DFT results

Within r²SCAN+rVV10, orthorhombic Rb2USe3S (space group Immm) is found to have a V/N of 33.7 Å^3/atom.
tetragonal TaCo2Cu (space group P4/mmm) was studied in r2SCAN, where its N_5d(E_F) of Ta in states/(eV·Ta atom) equals 0.17, its N_3d(E_F) of Co in states/(eV·Co atom) equals 0.090 and its N_3d(E_F) of Cu in states/(eV·Cu atom) equals 0.047.
Within r2SCAN, tetragonal Mn2Co2NiPtAl2 (space group P-4m2) is found to have a N_3d(E_F) of Mn in states/(eV·Mn atom) of 0.19, a N_3d(E_F) of Co in states/(eV·Co atom) of 0.18, a N_3d(E_F) of Ni in states/(eV·Ni atom) of 0.10, a N_5d(E_F) of Pt in states/(eV·Pt atom) of 0.13 and a N_3p(E_F) of Al in states/(eV·Al atom) of 0.20.
Within HSE06, orthorhombic Rb6Si10O23 (space group Amm2) is found to have a calculated E_g (direct) of 6.17 eV and a calculated SOC-corrected band gap of 6.08 eV.
cubic NbCr4Ga (space group F-43m) was studied in r2SCAN, where its nearest-neighbour spacing d(Cr–Cr) equals 2.38 Å, its shortest Cr–Ga distance equals 2.81 Å and its shortest Nb–Cr distance equals 2.82 Å.
Within r2SCAN, tetragonal ScMnPt2 (space group I4/mmm) is found to have a ħω_p of 5.16 eV, a Fermi velocity v_F (rms) of 7.33 ×10⁵ m/s, a ρ_0 × λ of 14.4 ×10⁻¹⁶ Ω m², a smallest principal plasma frequency of 3.71 eV, a maximum plasma energy ħω_p of 7.23 eV and a resistivity × MFP along the best axis of 7.03 ×10⁻¹⁶ Ω m².
Within r2SCAN, hexagonal Sc3IrGa3Sn2 (space group P-62m) is found to have a Re(ε) at 633 nm of 12 and an imaginary part of the dielectric function at 633 nm of 23.
Sr3Rh7Si2 (space group R-3m) was studied in r2SCAN, where its mean net atomic charge of Sr from Bader analysis equals 1.32 e, its mean net atomic charge of Rh from Bader analysis equals -0.84 e and its mean net atomic charge of Si from Bader analysis equals 0.95 e.
Within r2SCAN, tetragonal Rh5SnAs (space group P4/mmm) is found to have an imaginary part of the interband dielectric function at 3 eV of 13 and an imaginary part of the interband dielectric function at 5 eV of 6.8.
tetragonal ZrIr3Al2 (space group P4/mmm) was studied in r2SCAN, where its reflectance at 450 nm equals 50 %, its reflectance at 550 nm equals 48 %, its reflectance at 633 nm equals 42 % and its reflectance at 650 nm equals 41 %.
Within r2SCAN, tetragonal ordered Ta1.5Nb0.5Fe (space group P4/mmm) is found to have a net spin moment of 0.00 μB per atom.
CuAu6Ge (space group I4/mmm) was studied in r2SCAN, where its electronic density of states N(E_F) with SO coupling equals 0.29 per eV per atom.
monoclinic Ag2UV2Se6 (space group C2/m) was studied in r²SCAN shifted to the HSE06 gap, where its n (λ = 589 nm, E at 11° to a) equals 2.92, its refractive index n_b at 589 nm equals 2.89 and its refractive index n for 589 nm light polarised at 19° to the c axis equals 3.08.
Within r²SCAN+rVV10, triclinic C12H12N2O3S (space group P-1) is found to have a stiffness matrix element C11 of 22.7 GPa, a stiffness matrix element C12 of 7.7 GPa, a stiffness matrix element C13 of 9.2 GPa, a stiffness matrix element C22 of 19.2 GPa, a stiffness matrix element C23 of 12.3 GPa and a stiffness matrix element C33 of 24.4 GPa.
Within r2SCAN, cubic Ba3Rh4In4 (space group I-43m) is found to have a color coordinate L* of 73, a CIELAB a* of 0.00, a b* of -4 and a metric chroma C*_ab of 4.
tetragonal Ti4VAu3 (space group P4/mmm) was studied in r2SCAN, where its calculated SOC-corrected band gap equals 0.00 eV.
Within r2SCAN, monoclinic Ca2NiH4 (space group C2/c) is found to have an electron effective mass m* of 1.60 m₀.
triclinic C10H8ClCuN2S (space group P-1) was studied in r²SCAN+rVV10, where its magnitude of e²qQ/h at the S site equals 33.2 MHz, its maximum sulfur nuclear quadrupole resonance (NQR) frequency equals 17.1 MHz, its principal component of the electric field gradient at the chlorine site equals -6.15 ×10²¹ V/m², its Cl-site field-gradient asymmetry parameter equals 0.59, its magnitude of e²qQ/h at the Cl site equals 12.1 MHz and its maximum chlorine nuclear quadrupole resonance (NQR) frequency equals 6.42 MHz.
ZnIn4Ga5 (space group C2) was studied in r2SCAN, where its G equals 11.0 GPa, its E-modulus equals 30.9 GPa, its Poisson's ratio σ equals 0.40, its crystal density equals 6.84 g cm⁻³, its bulk modulus B equals 50.4 GPa and its universal elastic anisotropy (A_U) equals 2.8.
C15H9NO3 (space group P21) was studied in r²SCAN+rVV10, where its shortest C–H distance equals 1.08 Å, its nearest-neighbour spacing d(C–C) equals 1.21 Å, its shortest O–N distance equals 1.22 Å and its shortest C–O distance equals 1.23 Å.
Within r2SCAN, trigonal SrMgRh2Ga2 (space group P-3m1) is found to have a ħω_p of 3.77 eV, a Fermi velocity v_F (rms) of 5.56 ×10⁵ m/s, a ρ_0 × λ of 20.4 ×10⁻¹⁶ Ω m², a smallest principal plasma frequency of 1.65 eV, a maximum plasma energy ħω_p of 4.46 eV and a resistivity × MFP along the best axis of 14.9 ×10⁻¹⁶ Ω m².
Ce3Nd4SmN8 (space group R-3m) was studied in r2SCAN, where its formation energy equals -1.67 eV/atom.
Within r2SCAN, cubic TiNiIrAl (space group F-43m) is found to have a spin-orbit-corrected cohesive energy E_coh of 5.67 eV/atom.
Within r2SCAN, tetragonal RbTlMgF4 (space group I4mm) is found to have a calculated E_g^dir (with SOC) of 4.36 eV.